r2SCAN+rVV10 run on ZnGaSbTe in Pmm2, no spin finished: theoretical least direct gap = 0.93 eV
r²SCAN run on OsReNb3 (0001) surface in #166 finished: surface energy = 3.08 J/m²
r²SCAN run on Al2Ir3Co3 in #123 finished: energy of formation = -0.49 eV per atom
HSE run on Ga2SnO4 in Ama2 finished: theoretical least direct gap = 4.22 eV, theoretical band gap with spin-orbit coupling = 4.15 eV
r2SCAN+U run on W8Cu8PbBa15O48 in #6 finished: largest atomic moment = 0.73 μB, magnetisation = 0.00 T, lead of parallel spins over the best other order = -20 meV per magnetic atom
HSE run on Be3BPON4 in #4 finished: theoretical least direct gap = 7.28 eV
a hydrogen-like model (on r2SCAN+rVV10's band mass) run on AcLuS3 in #63, point defect Br_{S} (remark: a hydrogen-like estimate) finished: defect's deepest level by HSE06, from the nearer band edge = 0.02 eV, Br's donor level below the conduction-band bottom, by HSE06 = 0.02 eV
r²SCAN run on Sr2BaO3 in #164 finished: energy of formation = -2.88 eV per atom
r2SCAN+rVV10 run on Rb2TeS in #160 (remark: with most of the surface rearranged) finished: elongation of the equilibrium shape = 1
HSE run on Cd7S6Cl2 in #115 finished: theoretical band gap = 2.38 eV
r2SCAN+rVV10 run on HgAgZr4Hf2 (102) surface in #47 finished: work function = 3.79 eV
r²SCAN run on ZrMoO5 in C2/c, (130) surface finished: surface energy = 0.57 J/m²
r2SCAN+rVV10 run on Pt6YTb in #225 finished: density = 17.30 g/cm³, energy above competing phases = 0 meV/atom, states at Fermi level = 0.72 per eV per atom
r2SCAN+rVV10 run on SnSe2 in Fd-3m finished: density = 5.77 g/cm³, energy above competing phases = 6 meV/atom, cohesive energy = 3.39 eV/atom [lab value: SnSe2 (P-3m1): cohesive energy 3.03 eV per atom (heats of formation); SnSe2 (trigonal, P-3m1): density 6.01 g/cm³]
HSE run on BiP9 in #11 finished: theoretical band gap = 2.01 eV
r²SCAN run on In6Co3Te in #139 finished: density = 8.26 g/cm³, energy above competing phases = 147 meV/atom, cohesive energy = 3.04 eV/atom, states at Fermi level = 0.31 per eV per atom
r²SCAN run on Pt5Mg3B (013) surface in #26 finished: surface energy = 1.64 J/m²
r²SCAN run on Rh2HfGe in I4/mmm, (213) surface finished: work function = 4.42 eV
r²SCAN run on In6ZnBa in #123 finished: energy of formation = -0.32 eV per atom
r²SCAN run on Ti34N41 in #38 finished: volume = 10.8 Å³ per atom
r²SCAN run on BaNd4Os5Si15 in I4, (120) surface finished: surface energy = 1.37 J/m²
r²SCAN run on Al6Tl4SiS13 in #120 finished: volume = 27.0 Å³ per atom
r²SCAN run on GaNa3SiO5 in #33 finished: depth of the self-trapped hole's level = 2.47 eV, hole self-trapping energy = 1.16 eV
the study of a defect (r2SCAN, against HSE06's band edges) run on CdMg3O4 in #47, point defect Cu_{Mg} finished: defect's formation energy in mid-gap, under the growth that favours it = 0.37 eV